{"compound": "tetragonal Al2 Sc9 Zr1", "space_group": "P4/mmm, #123", "system": "Sn_Al, substituted fraction x = 1/4", "method": "PBEsol", "density of states within about 0.4 eV of the Fermi level [states/eV per atom]": 1.313}
{"compound": "hexagonal Hf3 In3 Rh2", "space_group": "P-62m, #189", "system": "Fe_Rh, substituted fraction x = 1/6", "method": "AM05", "density of states within about 0.4 eV of the Fermi level [states/eV per atom]": 0.495}
{"compound": "Ti3Rh", "space_group": "Cmcm", "system": "Zr substituting for Ti (site 1 of 2), 1 in 24", "method": "PBEsol", "density of states within about 0.4 eV of the Fermi level [states/eV per atom]": 1.052}
{"compound": "tetragonal Al4 Ca1", "space_group": "I4/mmm, #139", "method": "AM05", "density of states within about 0.4 eV of the Fermi level [states/eV per atom]": 0.350}
{"compound": "TiIrGe", "space_group": "P-62c", "system": "Hf substituting for Ti, 1 in 12", "method": "rev-vdW-DF2", "density of states within about 0.4 eV of the Fermi level [states/eV per atom]": 0.445}
{"compound": "tetragonal Mo1 Ta4 V1", "space_group": "I4/mmm, #139", "method": "HISS", "density of states within about 0.4 eV of the Fermi level [states/eV per atom]": 0.902, "energy of mixing from Ta2Mo and Ta2V in the P4/mmm structure [meV/atom]": 4.100}
{"compound": "Pd5Au", "space_group": "C2/m", "method": "PBEsol", "density of states within about 0.4 eV of the Fermi level [states/eV per atom]": 1.562}
{"compound": "trigonal diiron nitride", "space_group": "P-31m, #162", "system": "Al_Fe, 16.7% Al substitution", "method": "SCAN", "density of states within about 0.4 eV of the Fermi level [states/eV per atom]": 0.729, "spin polarisation near the Fermi level [%]": -22.51, "net spin moment of the cell [μB]": 10.58, "largest spin moment on one atom [μB]": 2.256}